DFT results

Formula & Space group & Case & Theory & Result \\
\hline
tetragonal MgAg2SnSe4 & I-42m & - & PET-OMat-S (machine-learned potential) & polycrystalline shear modulus in the Voigt-Reuss-Hill approximation 13.58 GPa; Young's modulus E in the Hill approximation 36.91 GPa; c11 52.65 GPa; c12 39.68 GPa; c13 37.78 GPa; c33 57.64 GPa \\
Zr6VSb2 & P-62m & - & PET-OMat-S (machine-learned potential) & polycrystalline shear modulus in the Voigt-Reuss-Hill approximation 40.25 GPa; Young's modulus E in the Hill approximation 106.4 GPa; c11 155.2 GPa; c12 84.04 GPa; c13 78.59 GPa; c33 115.1 GPa \\
orthorhombic Ca2Pt2Al & Immm & - & PET-OMat-S (machine-learned potential) & polycrystalline shear modulus in the Voigt-Reuss-Hill approximation 32.62 GPa; Young's modulus E in the Hill approximation 85.88 GPa; polycrystalline Poisson's ratio ν (Hill average) 0.317; longitudinal wave speed cL in a polycrystal 3.994 km s⁻¹; vt (polycrystal) 2.070 km s⁻¹; elastic Debye temperature θD 247.3 K \\
cubic potassium magnesium chloride & - & - & PBEsol & polycrystalline shear modulus in the Voigt-Reuss-Hill approximation 19.94 GPa; Young's modulus E in the Hill approximation 50.19 GPa; c11 65.84 GPa; c12 18.96 GPa; c44 17.90 GPa \\
cubic Be4FeGe & F-43m & fixed Be4FeSi cell & BEEF-vdW & polycrystalline shear modulus in the Voigt-Reuss-Hill approximation 115.4 GPa; Young's modulus E in the Hill approximation 289.2 GPa; c11 412.1 GPa; c12 87.21 GPa; c44 91.50 GPa; polycrystalline Poisson's ratio ν (Hill average) 0.254 \\
Ba4AsTe2Br & I4/mmm & on the lattice of Ba4SbTe2Br & r2SCAN & polycrystalline shear modulus in the Voigt-Reuss-Hill approximation 15.79 GPa; Young's modulus E in the Hill approximation 38.98 GPa; c11 58.13 GPa; c12 8.51 GPa; c13 9.78 GPa \\
trigonal Ca3Cu2Be2P4 & P-3m1 & - & PET-OMAD-S (machine-learned potential) & polycrystalline shear modulus in the Voigt-Reuss-Hill approximation 52.45 GPa; Young's modulus E in the Hill approximation 128.8 GPa; c11 174.1 GPa; c12 46.42 GPa; c13 39.93 GPa; c33 119.9 GPa \\
tetragonal SrRh2SiGe & P4/nmm & - & PBEsol & polycrystalline shear modulus in the Voigt-Reuss-Hill approximation 47.16 GPa; Young's modulus E in the Hill approximation 125.9 GPa; E − E(Cm) 78.03 meV/atom; polycrystalline Poisson's ratio ν (Hill average) 0.335; longitudinal wave speed cL in a polycrystal 5.074 km s⁻¹; vt (polycrystal) 2.526 km s⁻¹ \\
monoclinic La2ZnPtO6 & C2/m & - & MACE-MPA-0 (machine-learned potential) & polycrystalline shear modulus in the Voigt-Reuss-Hill approximation 31.21 GPa; Young's modulus E in the Hill approximation 87.11 GPa; E − E(P21/c) 18.80 meV/atom; polycrystalline Poisson's ratio ν (Hill average) 0.396; longitudinal wave speed cL in a polycrystal 4.729 km s⁻¹; vt (polycrystal) 1.965 km s⁻¹ \\
orthorhombic Ag7Cd & Fmmm & fixed Ag7In cell & PET-OMAD-S (machine-learned potential) & polycrystalline shear modulus in the Voigt-Reuss-Hill approximation 35.16 GPa; Young's modulus E in the Hill approximation 94.67 GPa; polycrystalline Poisson's ratio ν (Hill average) 0.346; longitudinal wave speed cL in a polycrystal 3.773 km s⁻¹; vt (polycrystal) 1.830 km s⁻¹; elastic Debye temperature θD 237.4 K \\
trigonal Fe2Co3Zn & P-3m1 & - & MACE-MPA-0 (machine-learned potential) & polycrystalline shear modulus in the Voigt-Reuss-Hill approximation 86.65 GPa; Young's modulus E in the Hill approximation 226.7 GPa; c11 343.4 GPa; c12 141.2 GPa; c13 109.6 GPa; c33 367.5 GPa \\
tetragonal WTi5Al2 & P-4m2 & - & PET-OMat-S (machine-learned potential) & polycrystalline shear modulus in the Voigt-Reuss-Hill approximation 43.04 GPa; Young's modulus E in the Hill approximation 115.8 GPa; c11 206.0 GPa; c12 92.97 GPa; c13 69.34 GPa; c33 251.9 GPa \\